Simulation summary

HSE06 predicts that a (110) slab of cubic Y₂NiZn (Fm3̄m) (9.7 Å film) (remark: doubtful: it includes the strain energy of another functional's geometry) has a specific surface energy of 1.01 J/m^2.
HISS predicts that scandium on the lanthanum site in rhombohedral LaFe (R3̄m) (1 in 14) has a N(E) within ~0.4 eV of E_F of 0.647 states/eV per atom, a spin polarisation in the vicinity of the Fermi level of -13.18 %, a total spin magnetic moment of the cell of 27.76 μ_B and a highest spin magnetic moment among all atomic sites of 2.825 μ_B.
GGA-PBEsol predicts that a (010) slab of monoclinic CaBiO₂Cl (P2₁/m) (10.2 Å film) has an electron affinity χ of 2.37 eV.
SevenNet-0 (machine-learned potential) gives tetragonal Ta₃Mo₄Cr (P4/mmm) an incompressibility of 224 GPa.
MS-PBEl gives cubic NbFe₂In (Fm3̄m) a computed smallest direct gap of 0.571 eV.
HSE06 predicts that a (100) slab of orthorhombic EuF₃ (9.9 Å film) has a computed E_gap of 4.47 eV.
HSE06 predicts that a (100) slab of tetragonal WRh₃ (I4/mmm) (9.5 Å film) (remark: doubtful: it includes the strain energy of another functional's geometry) has a specific surface energy of 3.00 J/m^2.
vdW-DF-cx predicts that a (100) slab of tetragonal MgHf₂Ni₂ (P4/mbm) (10.8 Å film) (remark: doubtful: it includes the strain energy of another functional's geometry) has a specific surface energy of 2.21 J/m^2.
LDA gives a neutral vacant aluminum site (site 2 of 3) in rhombohedral ordered In₀.₄Al₀.₆N (R3m) (40-atom cell) (remark: doubtful: the moment doesn't fit the electron count, so bands are partly filled on this k-mesh) a total spin magnetic moment of the cell of 2.396 μ_B and a highest spin magnetic moment among all atomic sites of 0.566 μ_B.
LDA gives a (112̄0) slab of trigonal ordered Ga₀.₂₅Al₀.₇₅As₀.₂₅Sb₀.₇₅ (P3m1) (10.7 Å film) (remark: doubtful: it includes the strain energy of another functional's geometry) a specific surface energy of 0.59 J/m^2.
MS0 gives Hf substituting for Ti in Ti2Cr2AlC3 (P63/mmc) (25% Hf) a N(E) within ~0.4 eV of E_F of 0.361 states/eV per atom, a spin polarisation in the vicinity of the Fermi level of 36.20 %, a total spin magnetic moment of the cell of 7.87 μ_B and a highest spin magnetic moment among all atomic sites of 2.060 μ_B.
r²SCAN gives orthorhombic MgH₂OCl₂ (Pnma) a mean atomic volume of 15.1 A^3/atom.
BEEF-vdW predicts that MnAu3Cu4 (Pmma) has a N(E) within ~0.4 eV of E_F of 0.382 states/eV per atom, a spin polarisation in the vicinity of the Fermi level of -23.82 % and a highest spin magnetic moment among all atomic sites of 3.860 μ_B.
r2SCAN+rVV10 gives Rb4ICl7 (Amm2) a mean atomic volume of 36.3 A^3/atom.
mTASK gives a (101̄0) slab of trigonal RhPt₂Ga₂ (P3̄m1) (10.7 Å film) a N(E) within ~0.2 eV of E_F of 0.245 states/eV per atom.
r2SCAN+rVV10 predicts that Ti substituting for Sc in ScCu5 (F-43m) (1 in 4) has a N(E) within ~0.4 eV of E_F of 0.508 states/eV per atom.